Ca2Au3InAl4 in P-4m2, Ge substituting for In, 1 in 4
functional: HSE
substitution energy: -0.15 eV

CoPdCuSn in P3m1, Al incorporated on the Co sublattice (Al<sub>Co</sub>), 1-in-9 replacement
functional: GGA-PBEsol
remark: doubtful
substitution energy: -1.15 eV